Crystal; Space group; System; Functional; Remark; Result
non-crystalline Si₃N₄ with 4.3 surface NH₂ and 4.3 surface NH per square nanometer; -; reaction N-H* + Ru(PhEt)(Et-chd) → N-Ru(Et-chd)(PhEt·H)* (Ru(PhEt)(Et-chd) = (1-ethyl-1,4-cyclohexadiene)(ethylbenzene)ruthenium), cell footprint 1.16 nm²; HSE06-D3(BJ)//r2SCAN+rVV10; "r2SCAN+rVV10 missed its lab check on barriers; a lower path may exist; crowded by its periodic images; its edge-sharing tetrahedra may be unusually reactive; one patch of a glass that a learned potential made; the adsorbed and transition states count from slightly different forms of the surface; the reference surface relaxed to a lower form; the slab has a lower form"; barrier height measured from the adsorbed state 2.13 eV
the aqueous equilibrium [In(H2O)6]³⁺ + C7H3NO4²⁻ ⇌ [In(C7H3NO4)(H2O)4]⁺ + 2 H2O; -; ligand, in any protonation state: dipicolinate; PBE0-D3(BJ)/SMD//B3LYP-D4 with 12 explicit outer waters; "the same calculation in ωB97M-V/SMD missed its lab check; the method's mean absolute error on like measurements is 2.2 log units; a structure keeps a stray imaginary mode"; log K for binding at 25 °C 16.2
single chlorine atom supported on bare α-Al₂O₃(0001); -; -; rev-vdW-DF2; the same calculation in r2SCAN+rVV10 missed its lab check on barriers; lowest hopping diffusion barrier 1.118 eV
Pt2Al3; P-3m1; Al on Pt's site; RPBE + dilute-defect thermodynamics; not checked against measurements; E_f,eff (low T, stoichiometric composition) 1.62 eV
gaseous ZnCl2(PH3); -; name: dichloro(phosphine)zinc; r2SCAN-D4//ωB97X-D3(BJ); not checked against measurements; "vertical ionization potential 9.76 eV; AEA to a weakly bound anionic complex of fragments 0.91 eV; VDE of the anion (dissociated into weakly bound fragments) 2.68 eV"
amorphous In-Ga-Zn-O (In:Ga:Zn = 2:3:1); -; "O atom (neighbours Ga at 1.85 Å (which has 4 O), In at 2.09 Å (5 O), In at 2.17 Å (5 O); 2.74 Å from the defect) at an O vacancy holding one H (charge -1; as H on metal; the missing O was bonded to 2 In, 1 Ga and 1 Zn; nearest metals In at 1.5 Å, In at 1.8 Å, In at 2.6 Å, In at 2.8 Å and Ga at 3.4 Å)"; HSE06 on r2SCAN geometries; "such values missed their lab check; a learned potential made the glass; metals trap two of the electrons, and in HSE06 such forms are almost never as stable as charge +1"; "nuclear quadrupole coupling constant C_Q of ¹⁷O 6.02 MHz; quadrupole asymmetry parameter η 0.23"
O-deficient, Co-doped monoclinic ZrO₂ (P21/c), 6.25% of cation sites holding Co and 3.12% of O sites empty for charge neutrality; -; fully relaxed, single Zr₃₀Co₂O₆₂ SQS; HSE06; not checked against measurements; "smallest pseudocubic lattice constant 5.156 Å; intermediate edge length of the pseudocubic cell 5.184 Å; longest pseudocubic axis 5.316 Å"
B-substituted wurtzite GaN (4.17% cation-site substitution); -; (0001) film, equibiaxial strain +1%, one SQS realization (Ga₄₆B₂N₄₈), single polarization domain; r2SCAN; the same calculation in r2SCAN+rVV10 missed its lab check; d33,f along the film normal 2.05 pm/V
rutile TiO₂ supercell (16 formula units) containing 1 titanium vacancy and 4 F substituting for O; -; energetically preferred among sampled configurations, mechanically free, P1 structure; r2SCAN+rVV10; not checked against measurements; "mean bond distance around Ti 1.942 Å; shortest Ti bond length 1.763 Å; effective number of neighbours coordinating titanium 5.8; max. Ti displacement from ideal site 0.19 Å; max. O displacement from ideal site 0.13 Å; max. F displacement from ideal site 0.15 Å"
gas-phase silylation MoH2Cp2 + Si2H6 → MoH(SiH3)Cp2 + SiH4; -; -; transition-state theory with Eckart tunneling on ωB97M-V//ωB97X-D3(BJ); "not checked against measurements; a lower saddle may exist"; "common logarithm of the high-pressure limiting rate coefficient in cm³ molecule⁻¹ s⁻¹ at 100 °C -40.7; common logarithm of the high-pressure limiting rate coefficient in cm³ molecule⁻¹ s⁻¹ at 200 °C -35.1; common logarithm of the high-pressure limiting rate coefficient in cm³ molecule⁻¹ s⁻¹ at 300 °C -31.4; common logarithm of the high-pressure limiting rate coefficient in cm³ molecule⁻¹ s⁻¹ at 400 °C -28.8"
HfO₂ on InGaZn₄O₇ (both amorphous); -; "In atom (bonded to 6 O at 2.14 to 2.38 Å; 4.6 Å into the amorphous InGaZn4O7 from the interface) in a stack"; PBEsol ΔSCF on HSE06 geometries; "atoms' shifts narrowly missed their lab check; one small model of the interface"; "In 3d binding energy shift relative to the average inside the amorphous InGaZn₄O₇ 0.02 eV; initial-state component of the indium 3d chemical shift from the mean peak position inside the amorphous InGaZn₄O₇ 0.04 eV; screening contribution to the In 3d binding energy shift relative to the average in the amorphous InGaZn₄O₇ interior -0.02 eV"
Li interstitial in a-MgSiO₃; -; defect charge +1, ensemble average over cells; r2SCAN; a learned potential made the glass; "Bader net charge qB of Li at the top of the migration barrier 0.92 e; saddle-point net spin moment for migration 0 μB; distance from Li to its nearest atom at the transition state of migration 1.85 Å; strain energy of the glass at the transition state of migration 0.70 eV"
free pair of neutral vanadium and tungsten atoms; -; best candidate found for the electronic ground state; scalar-relativistic r2SCAN; -; "ε_HOMO(R = 1.3 Å) -3.34 eV; ε_HOMO(R = 1.4 Å) -3.60 eV; ε_HOMO(R = 1.5 Å) -3.85 eV; ε_HOMO(R = 1.6 Å) -3.52 eV; ε_HOMO(R = 1.8 Å) -4.13 eV; ε_HOMO(R = 2 Å) -3.90 eV"
W (110), bare; -; "reaction Hf(OtBu)4 → Hf(OtBu)3* + OtBu* (Hf(OtBu)4 = tetrakis(tert-butoxo)hafnium) at a full inhibitor layer of pyridine (bound by pyridine → C5H4N* + ½ H2; 4.7 per nm²), cell footprint 1.48 nm²"; optB88-vdW//r2SCAN+rVV10; "not checked against measurements; a structure isn't fully relaxed; from a constrained structure, not a true saddle; the inhibitors move aside, over an unknown barrier"; "transition-state energy referenced to the reactants at infinite separation 4.45 eV; barrier height measured from the adsorbed state 5.69 eV; ΔETS, inhibited minus uninhibited surface, each at its best site 6.87 eV"
Te_S defect in a free-standing 1T-ZrS₂ monolayer; -; -; r2SCAN+rVV10 + spin-orbit coupling; "one charge is never the lowest in HSE06 (negative U); such values missed their lab check"; "(1+/2+) thermodynamic transition level above the valence band edge -0.10 eV; (1+/2+) thermodynamic transition level below the conduction band edge 1.59 eV; CTL (+2/+1) w.r.t. vacuum -6.86 eV; (0/1+) thermodynamic transition level above the valence band edge 0.05 eV; (0/1+) thermodynamic transition level below the conduction band edge 1.45 eV; CTL (+1/0) w.r.t. vacuum -6.71 eV"
Ti(HN(CH3)2)(N(CH3)2)N adsorbed on N/Ti-terminated TiN(100); -; -; rev-vdW-DF2; -; "d(Ti_ads–N_surf), shortest 1.97 Å; nearest-neighbour distance from adsorbate Ti to surface Ti 2.77 Å; d(N_ads–Ti_surf), shortest 1.93 Å; longest intra-adsorbate Ti-N bond length 2.25 Å; longest intra-adsorbate C-N bond length 1.48 Å"